First-principles data

With rev-vdW-DF2//r2SCAN+rVV10, we obtain for the ligand transfer O* + SOBr2 → O-SOBr* + Br*, which hands Br to a top Si atom (originally bonded to 4 O) on a-SiO₂ with 1.4 free OH/nm² (1.45 nm² surface cell) (remark: not checked against measurements; one patch of a glass that a learned potential made; the site is in a strained three-membered ring; the surface is metastable, as it has a lower form) an adsorption energy of the unreacted molecule (negative = exothermic) of -0.70 eV and a reaction energy from the separated reactants to the product of -0.70 eV.

Calculations on the reaction O-AlMe2* + N2O → O-AlMe(OMe)* + N2 (oxidant's insertion; following O-H* + AlMe3 → O-AlMe2* + CH4; the grafted Al is bonded to one O and one OH of the surface) on α-Al₂O₃(0001), hydroxylated, 15.3 bridging OH groups/nm² (1.37 nm² surface cell) with RPBE//r2SCAN+rVV10 (remark: not checked against measurements) yield a precursor-state adsorption energy before reaction (negative = bound) of 0.05 eV, a reaction energy from separated reactants to separated products of -2.72 eV, a reaction energy for the lowest-energy site found, between separated reactants and separated products of -3.11 eV, an energy of reaction from isolated reactants to adsorbed products, before any product desorbs of -2.67 eV and a desorption energy of the volatile product of -0.05 eV.

Calculations on the etch step (*GeH)(*Si)2Si(OH) + H2O(g) → (*GeH)(*Si)Si(OH)2 + *SiH (H2O breaking the Si-Si back bond) on (2×1)-reconstructed Si₀.₅Ge₀.₅(100) surface with each dimer atom terminated by one hydrogen atom (initial coordination shell of Si: O at 1.66 Å, two Si at 2.35 and 2.36 Å, Ge at 2.47 Å, rupture of the 2.36 Å bond, supercell area 1.22 nm²) with HSE06-D3(BJ)//r2SCAN+rVV10 (remark: not checked against measurements; one random arrangement of the alloy) yield an adsorption energy of the pre-reaction complex (negative if exothermic) of -0.48 eV and a reaction energy from separated reactants to product of -0.31 eV.

Calculations on the ligand transfer F* + HfCl4 → Cl* + HfFCl3, which hands Cl to a top Zn atom (originally bonded to 4 F and 1 O) on fluorine-passivated wurtzite ZnO(101̄0) with 11.9 fluorine atoms per nm² (1.34 nm² surface cell) with rev-vdW-DF2//r2SCAN+rVV10 (remark: not checked against measurements; the surface is metastable, as it has a lower form) yield an adsorption energy of the unreacted molecule (negative = exothermic) of -1.61 eV, a reaction energy from the separated reactants to the separated products of -0.73 eV, an energy of reaction from the isolated reactants to the adsorbed products, without desorption of -1.63 eV and an energy to desorb the gaseous product of 0.89 eV.

Calculations on the ligand transfer F* + Ga(CH3)3 → CH3* + GaF(CH3)2, which hands CH3 to a top Hf atom (originally bonded to 6 F) on (100) surface of HfF₄ (1.52 nm² surface cell) with HSE06-D3(BJ)//r2SCAN+rVV10 (remark: not checked against measurements) yield an adsorption energy of the unreacted molecule (negative = exothermic) of -0.94 eV, a reaction energy from the separated reactants to the separated products of 0.91 eV, an energy of reaction from the isolated reactants to the adsorbed products, without desorption of -1.00 eV and an energy to desorb the gaseous product of 1.91 eV.

With r2SCAN+rVV10, we obtain for the reaction Ge2H6(g) + Cl* → GeH3* + GeH3Cl(g) (exchange with a surface group; the two bonds swap partners) at a surface Ge atom on Cl-covered Ge(001)-2×1 (2.56 nm² surface cell) (remark: not checked against measurements) a precursor-state adsorption energy before reaction (negative = bound) of -0.24 eV, a reaction energy from separated reactants to separated products of -0.35 eV, an energy of reaction from isolated reactants to adsorbed products, before any product desorbs of -0.55 eV and a desorption energy of the volatile product of 0.19 eV.

With rev-vdW-DF2//r2SCAN+rVV10, we obtain for the etch step (*Si)2SnCl2 + Cl2(g) → (*Si)SnCl3 + *SiCl (Cl2 breaking the Sn-Si back bond; once the site has reacted with 1 Cl2; Sn in place of the reacting Si atom) on Cl/Si(100)-(2×1) with Cl-Si-Si-Cl dimers (1.18 nm² surface cell) (remark: not checked against measurements; includes the strain of a crowded layer) an adsorption energy of the pre-reaction complex (negative if exothermic) of -0.25 eV.

Calculations on the reaction InCH3(g) + H* → InH(CH3)* (insertion in a surface bond) at a surface N atom on hydrogen-covered InN(0001̄) (θ_H = 0.75 ML, cell area 1.30 nm²) with HSE06-D3(BJ)//r2SCAN+rVV10 (remark: not checked against measurements) yield a precursor-state adsorption energy before reaction (negative = bound) of -1.52 eV and a reaction energy relative to the separated reactants of -0.83 eV.

Calculations on the ligand transfer F* + B(CH3)3 → CH3* + BF(CH3)2, which hands CH3 to a top Li atom (originally bonded to 5 F) on (100) surface of LiF (1.18 nm² surface cell) with HSE06-D3(BJ)//r2SCAN+rVV10 (remark: not checked against measurements) yield an adsorption energy of the unreacted molecule (negative = exothermic) of -0.56 eV.

Calculations on the etch step (*N)2(*NH)SiBr + HF(g) → (*N)2SiBrF···*NH2 (HF adding across the Si-N back bond (to *NH)) on β-Si₃N₄(0001) (NH₂: 6.0 nm⁻², NH: 6.0 nm⁻²) (1.50 nm² surface cell) with r2SCAN+rVV10 (remark: not checked against measurements) yield an adsorption energy of the pre-reaction complex (negative if exothermic) of -0.82 eV.

With RPBE//r2SCAN+rVV10, we obtain for the reaction O-SiMe2(NMe2)* + H2O → O-SiMe2(OH)* + HNMe2 (co-reactant's ligand exchange; following O-H* + SiMe2(NMe2)2 → O-SiMe2(NMe2)* + HNMe2; the grafted Si is bonded to one O of the surface) on OH-functionalized amorphous InGaZnO₄ (6.9 groups/nm²) (1.16 nm² supercell) (remark: not checked against measurements; one patch of a glass that a learned potential made) an energy of adsorption of the unreacted species (exothermic taken as negative) of -0.23 eV, a reaction energy from separated reactants to separated products of -0.67 eV and a net energy change from isolated reactants to isolated products at the most favorable site examined of -0.71 eV.

Calculations on the reaction H(g) + Cl* → HCl(g) (abstraction by a radical) at a surface Si atom on otherwise H-covered 4H-SiC(0001) (neighbouring Si capped by H, 0.98 nm² simulation cell) with RPBE//r2SCAN+rVV10 (remark: not checked against measurements) yield a precursor-state adsorption energy before reaction (negative = bound) of 0.03 eV, a reaction energy from separated reactants to separated products of -0.22 eV, an energy of reaction from isolated reactants to adsorbed products, before any product desorbs of -0.17 eV and a desorption energy of the volatile product of -0.05 eV.

With HSE06-D3(BJ)//r2SCAN+rVV10, we obtain for the ligand transfer F* + GaCl3 → Cl* + GaFCl2, which hands Cl to a top Zn atom (originally bonded to 5 F) on (110) surface of ZnF₂ (1.65 nm² surface cell) (remark: not checked against measurements) an adsorption energy of the unreacted molecule (negative = exothermic) of -1.91 eV and a reaction energy from the separated reactants to the separated products of 0.13 eV.

Calculations on the reaction Ga(CH3)3(g) → Ga(CH3)2* + CH3* (dissociative adsorption; Ga(CH3)2 goes to the As atom and CH3 to the Ga atom) at two bonded surface atoms (bare Ga and bare As) on clean GaAs(110) (1.35 nm² cell) with ωB97M-V//r2SCAN+rVV10 (remark: not checked against measurements) yield a precursor-state adsorption energy before reaction (negative = bound) of -0.97 eV.

Calculations on the etch step *Ga + *NH2 + HF(g) → *Ga-F + NH3(g) (HF turning NH2 into NH3; once the site has reacted with 1 HF) on GaN(10-10), with one F on each top Ga and one H on each top N (0.99 nm² cell) with r2SCAN+rVV10 (remark: not checked against measurements) yield an adsorption energy of the pre-reaction complex (negative if exothermic) of -0.65 eV, a reaction energy from separated reactants to separated products of -0.14 eV, a net energy change from separated reactants to separated products at the best site located of -0.48 eV and a ΔE_rxn from isolated reactants to adsorbed products (before desorption) of -0.86 eV.

Calculations on the reaction O-H* + GaCl3 → O-GaCl2* + HCl (first ligand exchange) on hydroxylated rutile SnO2(110), with 4.7 terminal OH and 4.7 bridging OH per nm² (1.29 nm² cell) with HSE06-D3(BJ)//r2SCAN+rVV10 (remark: not checked against measurements; other bonds change too; sensitive to the slab's thickness) yield a precursor-state adsorption energy before reaction (negative = bound) of -1.98 eV.

With RPBE//r2SCAN+rVV10, we obtain for the etch step *W + *OH + HCl(g) → *W-Cl + H2O(g) (HCl turning OH into H2O; once the site has reacted with 1 HCl) on bare monoclinic WO3(001) (1.08 nm² cell) (remark: not checked against measurements) an adsorption energy of the unreacted molecule (negative = exothermic) of 0.05 eV, a reaction energy from the separated reactants to the separated products of 1.79 eV and an energy of reaction from the isolated reactants to the adsorbed products, without desorption of 0.19 eV.

Calculations on the reaction NH3 → NH2* + H* (dissociative adsorption) on uncovered Cu(110) surface (1.08 nm² surface cell) with RPBE//r2SCAN+rVV10 (remark: not checked against measurements) yield a precursor-state adsorption energy before reaction (negative = bound) of -0.42 eV, a reaction energy relative to the separated reactants of 0.11 eV and an energy of reaction from isolated reactants to product, at the best site identified of -0.09 eV.

With HSE06-D3(BJ)//r2SCAN+rVV10, we obtain for the reaction OH* + MeSO3H → O3SMe* + H2O (surface group's replacement) on hydroxylated (001) surface of anatase TiO₂, bearing 4.7 terminal OH groups per square nanometre (1.28 nm² surface cell) (remark: not checked against measurements) a precursor-state adsorption energy before reaction (negative = bound) of -1.11 eV, a reaction energy from separated reactants to separated products of -0.54 eV, an energy of reaction from isolated reactants to adsorbed products, before any product desorbs of -1.21 eV and a desorption energy of the volatile product of 0.68 eV.

With r2SCAN+rVV10, we obtain for the etch step H(g) → H (on its neighbour C), with the surface's C-C parted (the first reaction of H• near the C-C back bond of (*C)2(*CF)CF) on diamond(100)-(2×1) surface whose dimer atoms each carry one F (1.01 nm² surface cell) (remark: not checked against measurements) an adsorption energy of the unreacted molecule (negative = exothermic) of -0.04 eV and a reaction energy from the separated reactants to the product of 0.45 eV.